TiN(100) (clean surface), tricarbonyl(trimethylenemethane)ruthenium adsorbed on a full inhibitor layer of methanesulfonic acid (bound by MeSO3H → CH3SO3* + ½ H2; 5.6 per nm²), lateral cell area: 1.78 nm²
functional: transition-state theory on optB88-vdW//r²SCAN+rVV10
remark: not checked against measurements; its electronic state is in doubt; with estimated vibrations
log10 k_des (k_des in s⁻¹) for desorption of the intact molecule at 150 °C: 12.8

dried amorphous SiO2, with strained, exposed Si and 1.4 free OH per nm², H2 adsorbed on a full inhibitor layer of aniline (bound by aniline → C6H6N* + H*; 1.4 per nm²), 1.45 nm² cell
functional: transition-state theory on rev-vdW-DF2//r²SCAN+rVV10
remark: r2SCAN+rVV10 missed its lab check on layers' densities and losses; one patch of a glass that a learned potential made; the slab has a lower form
log10 k_des (k_des in s⁻¹) for desorption of the intact molecule at 450 °C: 13.2

bare W(110), trichloro(cyclopentadienyl)hafnium adsorbed on a full inhibitor layer of butanethiol (bound by BuSH → C4H9S* + ½ H2; 6.1 per nm²), less one molecule per cell,, 1.48 nm² cell
functional: transition-state theory on optB88-vdW//r²SCAN+rVV10
remark: not checked against measurements; the reference layer relaxed to a lower form; with estimated vibrations
log10 k_des (k_des in s⁻¹) for desorption of the intact molecule at 150 °C: 11.3
log10 k_des (k_des in s⁻¹) for desorption of the intact molecule at 250 °C: 12.5